Task: estimate the rev-vdW-DF2 result for a neutral Cu vacancy defect in tetragonal AgCu2Zn3 in #123 (periodic cell with 24 atoms).
Answer: average DOS within approximately ±0.4 eV of the Fermi level 0.260 states/eV per atom

Task: estimate the PBEsol result for O substituting for N (site 3 of 3) in Ti5NbC3N3 in P3m1 (1 in 12).
Answer: average DOS within approximately ±0.4 eV of the Fermi level 0.335 states/eV per atom

Q: What does r²SCAN+SOC give for Ta2Si in I4/mcm?
A: The average DOS within approximately ±0.4 eV of the Fermi level is 0.491 states/eV per atom.

Q: What does r²SCAN give for Cd substituting for Ga in WCr4Ga in F-43m (1 in 4)?
A: The average DOS within approximately ±0.4 eV of the Fermi level is 0.582 states/eV per atom.

Task: estimate the AM05 result for tetragonal Pd2NiAu in #123.
Answer: average DOS within approximately ±0.4 eV of the Fermi level 1.181 states/eV per atom and largest single-site spin moment (m_max) 0.832 Bohr magnetons

Q: What does r²SCAN give for substitutional Mo on the Al site in cubic FeAl in #221 (substituted fraction x = 1/16) (remark: doubtful)?
A: The average DOS within approximately ±0.4 eV of the Fermi level is 0.732 states/eV per atom, the degree of spin polarisation around EF is -35.27 %, the cell spin magnetic moment is 6.707 Bohr magnetons and the largest single-site spin moment (m_max) is 1.745 Bohr magnetons.

Task: estimate the PBEsol result for a neutral Rh vacancy (site 1 of 4) in MnFe2Rh9 in P4/mmm (48-atom cell) (remark: not the ground state).
Answer: average DOS within approximately ±0.4 eV of the Fermi level 1.224 states/eV per atom, degree of spin polarisation around EF 25.00 % and largest single-site spin moment (m_max) 2.927 Bohr magnetons

Task: estimate the r²SCAN+SOC result for trigonal CaPtGe in #157.
Answer: average DOS within approximately ±0.4 eV of the Fermi level 0.402 states/eV per atom